Calculated properties

Formula	Symmetry	System	Functional	Result
K2Ga2S3Te	P3m1	at 1 gigapascals	r2SCAN+D3(BJ)	softest optical mode frequency at q = 0 (negative if unstable) -599.2 cm^-1
magnesium germanium phosphide	I-42d	(100)-plane biaxial strain: +2%	HSE06 hybrid DFT	softest optical mode frequency at q = 0 (negative if unstable) 115.6 cm^-1
NaLaHf2O6	R3	-	r2SCAN meta-GGA	softest optical mode frequency at q = 0 (negative if unstable) 63.63 cm^-1; one-third of the trace of the high-frequency dielectric tensor 4.237; directionally averaged long-wavelength refractive index 2.058; refractive index difference ne − no -0.044
KLiCu2Br4	I222	-1% strain applied along the [010] axis	HSE06 hybrid DFT	softest optical mode frequency at q = 0 (negative if unstable) 33.24 cm^-1
Pd3AgCu2	P-3m1	applied [11-20]–[0001] shear of +3.6%	r2SCAN meta-GGA	softest optical mode frequency at q = 0 (negative if unstable) 43.43 cm^-1
In2ZnSnN4	Pm	-	MACE-MPA-0+D3(BJ) (machine-learned potential)	softest optical mode frequency at q = 0 (negative if unstable) 80.52 cm^-1
Ti3S2Te4	P3m1	at 4 gigapascals	r2SCAN+rVV10	softest optical mode frequency at q = 0 (negative if unstable) 31.66 cm^-1
MgPdNiIn	F-43m	-	HSE06 hybrid DFT	softest optical mode frequency at q = 0 (negative if unstable) 113.3 cm^-1
Ge2SSe3	Cm	-2.4% biaxial strain in the (001) plane	HSE06+D3(BJ)	softest optical mode frequency at q = 0 (negative if unstable) 69.37 cm^-1
Rb2Na2SeTe	P4mm	-	GGA-PBEsol	softest optical mode frequency at q = 0 (negative if unstable) 53.41 cm^-1; one-third of the trace of the high-frequency dielectric tensor 4.202; directionally averaged long-wavelength refractive index 2.050
WIrTiAl	F-43m	-	GGA-PBEsol	softest optical mode frequency at q = 0 (negative if unstable) 98.34 cm^-1
Sn2CdO2Cl2	C2/m	on the lattice of Sn2ZnO2Cl2	rVV10	softest optical mode frequency at q = 0 (negative if unstable) 58.33 cm^-1
ZrSn6	Fm-3m	-	GGA-PBEsol	softest optical mode frequency at q = 0 (negative if unstable) 28.36 cm^-1
Pd2CuSn4	R-3m	at 3 gigapascals	GGA-PBEsol	softest optical mode frequency at q = 0 (negative if unstable) 56.95 cm^-1
H5NBr2	Imm2	at 6 GPa	DFT-LDA	softest optical mode frequency at q = 0 (negative if unstable) 96.61 cm^-1
CaLaIrCu	P3m1	-	HSE06 hybrid DFT	softest optical mode frequency at q = 0 (negative if unstable) 68.38 cm^-1
FrAlTe2	P63/mmc	-	HSE06 hybrid DFT	softest optical mode frequency at q = 0 (negative if unstable) 27.90 cm^-1
RbKLiP	P63mc	-	HSE06 hybrid DFT	softest optical mode frequency at q = 0 (negative if unstable) 26.83 cm^-1
BaPdZn2Ga	Imm2	at 2 GPa	r2SCAN meta-GGA	softest optical mode frequency at q = 0 (negative if unstable) 40.60 cm^-1
Rb4PbP2	R-3m	-	MACE-MPA-0 (machine-learned potential)	softest optical mode frequency at q = 0 (negative if unstable) -67.91 cm^-1
LaFBr2	P63/mmc	+1.5% strain applied along the [11-20] axis	PET-MAD-S 1.6+D3(BJ) (machine-learned potential)	softest optical mode frequency at q = 0 (negative if unstable) 19.31 cm^-1
Sc2Au3Ag	P4mm	-	GGA-PBEsol	softest optical mode frequency at q = 0 (negative if unstable) 70.41 cm^-1; basal-plane ρe-ph at 300 K 9.352 micro-ohm cm; ρph(300 K) along c 14.29 micro-ohm cm; λe-ph 0.150; electronic MFP λe (T = 300 K) 17.18 nm
Ga4SnSb2S	I-42m	-	PET-OMAD-S (machine-learned potential)	softest optical mode frequency at q = 0 (negative if unstable) 51.45 cm^-1; average κL at 300 K 6.884 W/(m K); phonon thermal conductivity κph in the plane normal to c at 300 K 7.402 W/(m K); phonon thermal conductivity along the c-axis at 300 K 5.848 W/(m K); lattice thermal conductivity (κxx + κyy + κzz)/3 at 300 K with one isotope per element 6.966 W/(m K)
BeMgZn2Te4	P-42m	-	PET-OMat-S (machine-learned potential)	softest optical mode frequency at q = 0 (negative if unstable) 54.93 cm^-1
AlB2-type zirconium diboride	-	applied [11-20]–[1-100] shear of +6.75%	MACE-MPA-0 (machine-learned potential)	softest optical mode frequency at q = 0 (negative if unstable) 390.2 cm^-1
Li3AgCl4	I-42m	-	PBEsol+D3	softest optical mode frequency at q = 0 (negative if unstable) 51.95 cm^-1
Ca3In2Ga	Cmmm	-	PET-MAD-S 1.6 (machine-learned potential)	softest optical mode frequency at q = 0 (negative if unstable) 24.04 cm^-1
TaNiSi	F-43m	at 5 gigapascals	GGA-PBEsol	softest optical mode frequency at q = 0 (negative if unstable) 250.2 cm^-1; λe-ph 1.024; electronic MFP λe (T = 300 K) 1.784 nm
K2CdGeSe4	I-42m	-	r2SCAN meta-GGA	softest optical mode frequency at q = 0 (negative if unstable) 60.49 cm^-1; one-third of the trace of the high-frequency dielectric tensor 5.091; directionally averaged long-wavelength refractive index 2.256; refractive index difference ne − no 0.322
BaMg2AgAl	I4mm	-	HSE06 hybrid DFT	softest optical mode frequency at q = 0 (negative if unstable) 76.64 cm^-1
Ta2Se	P4/nmm	(001)-plane biaxial strain: +3%	r2SCAN+D3(BJ)	softest optical mode frequency at q = 0 (negative if unstable) 44.21 cm^-1
Ba3SrNb2O9	P-3m1	under uniaxial strain of +3% in the [11-20] direction, other dimensions fixed	r2SCAN meta-GGA	softest optical mode frequency at q = 0 (negative if unstable) -103.6 cm^-1; one-third of the trace of the high-frequency dielectric tensor 4.179; directionally averaged long-wavelength refractive index 2.044